DFT results

Within PBE+D3(BJ), AuTeI (P2_1/c) ((010) plane strained biaxially by +3%) is found to have a d_max from Te to its first coordination shell of 2.709 Å and a (010) out-of-plane strain of -3.260 %. Within HSE06@PBE, a sheet of PtSe2 (+4% uniaxial strain in its plane, at right angles to a shortest lattice vector, other dimensions held) is found to have a theoretical E_gap of 1.8 eV. A 2D sheet of ScSbI6 was studied in PET-OMat-S (machine-learned potential) (remark: without LO-TO splitting), where its top zone-centre optical mode equals 217 1/cm. Within PBEsol+D3(BJ), CsRbSnI6 (F-43m) (+2.25% uniaxial deformation along [111]) is found to have a mean atomic volume of 40 Å^3/atom. MoReSn2Te8 (P3m1) was studied in PBEsol, where its total magnetic moment per atom equals 0.0 μ_B/atom. Within HSE06, Al2NP (R3m) ((0001) plane strained biaxially by +2.4%) is found to have a theoretical direct gap Eg,dir of 0.363 eV. Within PBE+D3(BJ), SnMoSe2Te2 (P-6m2) is found to have a mean atomic volume of 24 Å^3/atom. Within r²SCAN+D3(BJ), anatase (TiO2) ((001) plane strained biaxially by +1%) is found to have a total (electronic + ionic) dielectric constant of 55. As measured, unstrained TiO2 (anatase, I41/amd) has a static permittivity of 31. ordered Ge0.125Si0.875 (R3m) ((0001) in-plane biaxial strain of +2%, no out-of-plane cell relaxation) was studied in CHGNet 0.3.0 (machine-learned potential), where its strain energy equals 6.726 meV atom⁻¹ and its average in-plane stress (tensile positive) equals 2.329 GPa. LaBiAl2O6 (P4_2/mcm) was studied in PBEsol+D3, where its orientationally averaged effective hole mass (harmonic average) equals 1.159 m_0. Within LDA, GaTaO4 (C2) is found to have a conduction-band effective mass of 0.78 m_0. Cu3Au-type Pt3In ((111) plane strained biaxially by -1.6%) was studied in PBE, where its electronic density of states at the Fermi level N(EF) equals 0.823 states/eV per atom, its mean carrier speed at the Fermi energy equals 3.791 10⁵ m/s, its strain energy equals 9.365 meV atom⁻¹ and its average in-plane stress (tensile positive) equals -5.823 GPa.